Calculated properties

Within rev-vdW-DF2//r²SCAN+rVV10, isopropoxodimethylaluminium adsorbed on a full inhibitor layer of aniline (bound by aniline → C6H6N* + ½ H2; 1.9 per nm²), less one molecule per cell, on clean (0001) facet of Ru (slab cell with a surface area of 1.57 nm²) (remark: not checked against measurements) is found to have a molecular adsorption energy (negative if bound) of -2.04 eV. The initial uptake of MoO2Cl2 after the inhibitor ethanethiol (100 Pa; a full layer wherever it stays) on bare (100) face of TiN vs. amorphous Al2O3 with 7.2 OH per nm² (precursor partial pressure 10 Pa) was studied in transition-state theory on optB88-vdW//r²SCAN+rVV10 (no better than guessing on published processes) (remark: r2SCAN+rVV10 missed its lab check on sticking probabilities; first steps on ideal surfaces, not a film's selectivity; one patch of a glass that a learned potential made; the limits are for a further step that takes 1 s or no time; the slab has a lower form; this approach missed its lab check on selectivity; uptake on TiN(100) is rough), where its lower limit of log10 of the uptake rate on TiN(100) over that on Al2O3 (250 °C) equals -0.2 and its upper limit of log10 of the uptake rate on TiN(100) over that on Al2O3 (250 °C) equals 10.9. Within transition-state theory with Eckart tunneling on ωB97M-V//ωB97X-D3(BJ), the gas-phase reaction CoCp(CO)2 + C6H5OH → Co(OC6H5)(CO)2 + CpH (second reactant: a molecular model of a phenolic hydroxyl; surface modeled: an oxidised carbon mask, or a resist) (remark: not checked against measurements; needs a change of spin, so may be far slower) is found to have a log10 of the rate constant in cm³ molecule⁻¹ s⁻¹ (100 °C, triplet path, high-pressure limit) of -26.4, a log10 of the rate constant in cm³ molecule⁻¹ s⁻¹ (200 °C, triplet path, high-pressure limit) of -23.9, a log10 of the rate constant in cm³ molecule⁻¹ s⁻¹ (300 °C, triplet path, high-pressure limit) of -22.3 and a log10 of the rate constant in cm³ molecule⁻¹ s⁻¹ (400 °C, triplet path, high-pressure limit) of -21.1. Co(acac) adsorbed on Co/Si-terminated CoSi(100) (acac: acetylacetonate) was studied in optB88-vdW//rev-vdW-DF2 (remark: the same calculation in rev-vdW-DF2 missed its lab check), where its formation energy (against Co(s), CH4(g), H2O(g) and H2(g)) equals 4.04 eV. Within ωB97M-V/SMD//B3LYP-D4 with 12 explicit outer waters plus a DLPNO-CCSD(T) correction found without them, the aqueous-phase ligand substitution [In(C2H4NO2)(H2O)4]²⁺ + C2H4NO2⁻ → [In(C2H4NO2)2(H2O)2]⁺ + 2 H2O (ligand, in any protonation state: glycinate) (remark: the same calculation in ωB97M-V/SMD missed its lab check; the method's mean absolute error on like measurements is 2.3 log units) is found to have a log10 of the binding constant at 25 °C of 8.5. the gas-phase dissociative electron attachment e⁻ + Hf(NMe2)(OH)3 → Hf(NMe2)(OH)2⁻ + OH was studied in r²SCAN-D4//ωB97X-D3(BJ) (remark: not checked against measurements), where its thermochemical threshold energy at 0 K equals 5.21 eV. polar o-HfO2 co-doped with cation-site La (3.12%) and anion-site F (1.56%) (fully relaxed at zero stress, one Hf31LaO63F special quasirandom structure, uniform switching path that exchanges the polar and spacer layers) was studied in r²SCAN+rVV10, where its volume per cation site (at the transition state) equals 35.59 Å³ and its calculated band gap (at the transition state) equals 5.43 eV. An O atom (bonded to 1 Ga and 2 Zn; 3.79 Å from the defect) at interstitial H (charge -1; as a hydroxyl; nearest metals Zn at 2.5 Å, In at 2.6 Å, Zn at 2.6 Å, In at 3.0 Å and Zn at 3.0 Å) in low-density a-InGaZnO4 (ρ = 4.75 g/cm³) was studied in r2SCAN (remark: such values missed their lab check; a learned potential made the glass; it may ionize in a larger cell; metals trap two of the electrons, and in HSE06 such forms are almost never as stable as charge +1; the sign means little, as η is near 1), where its quadrupole coupling C_Q of ¹⁷O equals -2.91 MHz and its field-gradient asymmetry η equals 0.96. an isolated pair of neutral Mn and Ru atoms (lowest electronic state found, head-on collision, by centre-of-mass energy) was studied in scalar-relativistic LDA (remark: not checked against measurements), where its distance of closest approach (at 1000 eV) equals 0.596 Å and its distance of closest approach (at 3000 eV) equals 0.4166 Å. Within HSE06-D3(BJ)//r²SCAN+rVV10 with a CCSD(T) cluster correction, the etch step (*O)3SiH + HF(g) + NH3(g) → (*O)2SiHF + *OH + NH3(g) (HF breaking the Si-O back bond, with NH3 as the proton's relay) on α-cristobalite SiO2(101) with 4.9 Si-H per nm² (1.63 nm² slab model) (remark: r2SCAN+rVV10 missed its lab check on barriers; a higher saddle may lie on the way; the saddle covers only a later part of the step; the saddle covers only part of the step) is found to have a reverse barrier (from the adsorbed products) of 0.22 eV. Within r²SCAN on r²SCAN+rVV10 geometries, a surface Rh atom (bonded to H and 9 Rh; level with the adsorbate-free surface's top heavy atom; one of 6 alike) beside reacted SiH3(NMe2) (split into C2H6NSi (on Rh) and 3 × H (on Rh)) on bare Rh(111) (coverage 1.01 per nm²) (remark: other products may be lower) is found to have a Bader charge of Rh (ground state) of -0.01 e and a Bader charge of Rh (with the core hole, counting its charge) of -0.13 e. an isolated pair of neutral O and Sn atoms (lowest electronic state found, classical scattering by the repulsive part of the potential, by centre-of-mass energy) was studied in scalar-relativistic r²SCAN (remark: not checked against measurements), where its momentum-transfer cross section (at 100 eV) equals 3.07 Å², its momentum-transfer cross section (at 300 eV) equals 1.80 Å², its momentum-transfer cross section (at 1000 eV) equals 0.889 Å² and its momentum-transfer cross section (at 3000 eV) equals 0.405 Å². Within rev-vdW-DF2, HCl adsorbed on the Si-terminated NiSi2(111) surface is found to have a zero-point energy change on adsorption of 0.02 eV, a net Bader charge on the adsorbate of -0.07 e, a work function change on adsorption (one adsorbate per 1.15 nm²) of 0.36 eV and a highest harmonic wavenumber of the adsorbate of 2603 cm-1. Within r²SCAN+rVV10, the reaction O-H* + MoO2Br2 → O-MoOBr2(OH)* on amorphous HfO2 with 6.7 OH per nm² (1.19 nm² cell) (remark: this method missed its lab check on barriers; one patch of a glass that a learned potential made) is found to have an activation barrier (from the adsorbed state) of 0.56 eV and a transition-state energy (relative to the separated reactants) of -1.46 eV. Within optB88-vdW//rev-vdW-DF2, CH3CH2CH2_ads → CH3CH2CH_ads + H_ads on silicon-terminated Mo3Si(110) (remark: the same calculation in rev-vdW-DF2 missed its lab check) is found to have an activation barrier from the adsorbed reactant of 0.96 eV. Within CCSD(T) with measured sublimation enthalpies and rev-vdW-DF2's formation energy of the solid, the reaction Ti(C6H6)2(g) + 3 AlH3(N(CH3)3)(g) → Al3Ti(s) + C6H6(g) + 3 N(CH3)3(g) + 9/4 C2H4(g) + 3/2 CH4(g) is found to have a reaction enthalpy at 298 K of -1.93 eV. solid Sn(StBu)4 (molecular crystal in the P-421c structure, primitive cell of 2 formula units) was studied in rev-vdW-DF2, where its density equals 1.407 g/cm³, its lattice constant a equals 11.058 Å, its lattice constant c equals 9.175 Å and its lowest optical phonon wavenumber at Γ equals 29 cm-1. gaseous RhF(OH) (name: fluoro(hydroxo)rhodium) was studied in r²SCAN-D4//ωB97X-D3(BJ) (remark: the doublet is spin-contaminated, so the true gap may differ much), where its electronic energy of the doublet relative to the quartet equals 0.19 eV. Within harmonic transition-state theory on optB88-vdW//rev-vdW-DF2, the SiBr(a) → Br(a) + Si(a) dissociation step on the Si-terminated (112) facet of tetragonal MoSi2 (remark: the same calculation in rev-vdW-DF2 missed its lab check on barriers) is found to have a log10 of the backward rate constant in s⁻¹ (300 °C, per site at unit coverages) of 5.4. Within PBEsol + defect scattering theory, off-center O on Pt's site in Pt2Si (space group I4/mmm, no. 139) (remark: not checked against measurements; spin-orbit coupling would change it) is found to have a residual resistivity in the dilute limit (averaged over directions) of 12.8 μΩ cm per at.%. a shorted FeCAP made of (001)-oriented Pca21 Hf0.5Zr0.5O2 and (111)-oriented, titanium-terminated TiN electrodes (8 cation planes thick, ordered alloy, rock-salt TiN strained to fit the film, abrupt single-domain model, polarization counted from cubic fluorite, with 1/6 O removed for each outermost cation at its top interface, polarized toward the top interface) was studied in spin-polarized r²SCAN+rVV10 on geometries relaxed without spin (remark: not checked against measurements; the reference film became distorted at an interface; includes any change in the interface's reconstruction), where its energy change from the stoichiometric interface (relative to O2 at 0 K, uncorrected) equals 6.62 eV per O removed. an isolated pair of neutral Ar and Sc atoms (lowest electronic state found, relative to the separate atoms) was studied in scalar-relativistic LDA (remark: not checked against measurements), where its interaction energy (3 Å apart) equals 0.000 eV, its interaction energy (3.25 Å apart) equals -0.027 eV and its interaction energy (3.5 Å apart) equals -0.042 eV. Within r²SCAN with semicore states, an O atom (bonded to 1 Ga and 2 Zn at 1.82 to 1.96 Å) in non-crystalline In–Ga–Zn oxide with [In]:[Ga]:[Zn] = 2:1:2 (no defects, quench #2) (remark: such values missed their lab check; a learned potential made the glass) is found to have a quadrupole coupling C_Q of ¹⁷O of -3.69 MHz. an isolated pair of neutral O and Ir atoms (lowest electronic state found, spin-unrestricted) was studied in scalar-relativistic ωB97M-V (remark: unlike r2SCAN's), where its net number of unpaired spins (0.6 Å apart) equals 1. Within optB88-vdW//rev-vdW-DF2, the reaction CH2NH2* → CH2NH* + H* on Mo(110) (remark: the same calculation in rev-vdW-DF2 missed its lab check) is found to have an activation barrier from the adsorbed reactant of 0.94 eV. Within LAK ΔSCF on r²SCAN geometries, a Si atom (bonded to 3 O at 1.66 to 1.67 Å and 1 Mo at 2.62 Å; 2.1 Å into the amorphous SiO2 from the electrode's outer plane) in a stack of amorphous SiO2 between Mo(110) electrodes with 1.8 more O per nm² (remark: atoms' shifts narrowly missed their lab check; one small model of the interface; the stack has a lower, rebuilt form; the shift's zero is unsure by a few tenths of an eV; the frozen core made Si's shifts 12% too large in test molecules) is found to have a core-level Si 2p binding-energy shift (relative to the mean line 3 to 5.5 Å from the metal in the amorphous SiO2) of -2.22 eV. Within transition-state theory on CCSD(T)//PBE0-D3(BJ), the gas-phase reaction Hf(NHEt)(NMe2)3 → HfH(NMe2)3 + HN=CHMe (remark: not checked against measurements; the saddle lies below the separated products) is found to have a log10 of the high-pressure rate constant in s⁻¹ (200 °C) of -5.7, a log10 of the high-pressure rate constant in s⁻¹ (300 °C) of -2.4 and a log10 of the high-pressure rate constant in s⁻¹ (400 °C) of -0.1. Sc-doped wurtzite GaN with Sc on 25% of cation sites (Ga36Sc12N48 SQS (one configuration), (0001) film strained biaxially by -3%, homogeneous +P to -P or reverse switching through the layered hexagonal structure) was studied in LDA (remark: the same calculation in r2SCAN+rVV10 missed its lab check; real films switch at far lower fields), where its intrinsic coercive field from the path's steepest slope (forward) equals 46.0 MV/cm and its intrinsic coercive field from the path's steepest slope (backward) equals 47.8 MV/cm. Within r²SCAN+rVV10, charge-compensated Al/Ce co-doped polar orthorhombic Hf0.5Zr0.5O2 (Pca2_1) with Al on 12.5% and Ce on 6.25% of cation sites and vacancies on 3.12% of O sites (no applied stress, random alloy modelled by one Hf13Zr13Al4Ce2O62 SQS, single-domain, axis convention: 1 the longest axis, 3 parallel to P on the fluorite-referenced branch) (remark: not checked against measurements) is found to have an elastic constant C44 of 68 GPa, an elastic constant C55 of 56 GPa and an elastic constant C66 of 87 GPa. Within PBE0-D3(BJ)/SMD//B3LYP-D4 with 12 explicit outer waters, the aqueous ligand substitution [VO(O2)2(H2O)]⁻ + H2O2 → [VO(H2O2)(O2)2]⁻ + H2O (ligand, in any protonation state: peroxide) (remark: not checked against measurements, and ωB97M-V/SMD's mean absolute error on binding constants is 1.8 log units) is found to have a log10 of the equilibrium constant at 25 °C of -3.2. Within HSE06, rhenium on a lattice site in diamond cubic Si (space group Fd-3m, no. 227) (charge +1, spin 1, about Td symmetry, nucleus: Si with 3 Si at 2.37 Å and 1 Re at 2.41 Å, 2.41 Å from the atom with the most spin, mean of 4 alike) (remark: a mean over unlike nuclei or directions; the isotropic part lacks core polarization) is found to have a principal ²⁹Si hyperfine value (smallest in size) of 28.2 MHz, a principal ²⁹Si hyperfine value (middle in size) of 28.2 MHz and a principal ²⁹Si hyperfine value (largest in size) of 33.0 MHz. O-site Cl in amorphous In-Zn mixed oxide ([In]:[Zn] = 1:5) (at an O site with original Zn–O bonds of 2.00 and 2.11 Å and In–O bonds of 2.15 and 2.21 Å) was studied in r2SCAN (remark: a learned potential made the glass; not checked against measurements; one site in one model), where its reaction energy of filling the O vacancy (negative if favourable) (from ½Cl2, charge 0 when empty and +1 when filled, Fermi level at the conduction band minimum) equals -2.62 eV and its reaction energy of filling the O vacancy (negative if favourable) (from ½Cl2, charge +2 when empty and +1 when filled, Fermi level at the conduction band minimum) equals -1.75 eV.